DFT results

r²SCAN gives diffusion of the Si vacancy along the coincidence interface of tetragonal MoSi2(110) with N-terminated TiN(111) (matched at 4:9 surface cells, rotated by 0.1°, TiN strained by 0.9% and 0.6%) (remark: this method missed its lab check; an idealized interface) a ΔE_seg (reference: same defect in bulk MoSi₂, negative = segregation favored) of -1.19 eV.
r²SCAN predicts that diffusion of the pair of substitutional Cl and a vacancy on Si sites along the (211) twin boundary in C11b MoSi2 (remark: not checked against measurements) has a ΔE_seg (reference: same defect in bulk MoSi₂, negative = segregation favored) of -2.11 eV.
GGA-PBEsol gives diffusion of the interstitial N along the coincidence interface of tetragonal MoSi2(110) with N-terminated WC-type TaN(0001) (matched at 4:9 surface cells, rotated by 0.1°, TaN strained by 2.8% and 2.5%) (remark: the same calculation in r2SCAN missed its lab check; an idealized interface; some host atoms leave their sites in the lowest form) a ΔE_seg (reference: same defect in bulk MoSi₂, negative = segregation favored) of -3.32 eV.
GGA-PBEsol gives diffusion of the pair of substitutional P and a vacancy on Si sites along the coincidence interface of tetragonal MoSi2(110) with Si-terminated 3C-SiC(111) (matched at 4:9 surface cells, rotated by 0.1°, SiC strained by -2% and -2.3%) (remark: the same calculation in r2SCAN missed its lab check; an idealized interface) a ΔE_seg (reference: same defect in bulk MoSi₂, negative = segregation favored) of -0.66 eV.
GGA-PBEsol gives diffusion of the Mo self-interstitial along the coincidence interface of tetragonal MoSi2(110) with bcc Ta(110) (matched at 3:7 surface cells, rotated by 24.7°, Ta strained by 1.4% and -3.1%) (remark: the same calculation in r2SCAN missed its lab check; an idealized interface; metastable, as the host can rebuild around the defect; the defect's lowest form includes an antisite, and might come apart) a ΔE_seg (reference: same defect in bulk MoSi₂, negative = segregation favored) of -3.38 eV.